Computed values

Compound & System & Method & Remark & ⁷¹Ga quadrupolar coupling constant C_Q [MHz] & Quadrupolar asymmetry \\
\hline
amorphous InGaZnO4 (cooled at 270 K/ps) & Ga atom (neighbours O at 1.81, 1.89, 2.01 and 2.15 Å; H at 1.67 Å; nearest metal Zn at 3.11 Å; 1.67 Å from the defect) at an O vacancy holding one H (charge -1; as H on metal; the missing O was bonded to 1 In and 2 Ga; nearest metals Ga at 1.7 Å, Ga at 1.8 Å, In at 2.5 Å, Ga at 3.4 Å and Zn at 3.4 Å) & LAK on r²SCAN geometries & such values missed their lab check; a learned potential made the glass; metals trap two of the electrons, and in HSE06 such forms are almost never as stable as charge +1; includes a lasting rearrangement of the glass & -22.5 & 0.21 \\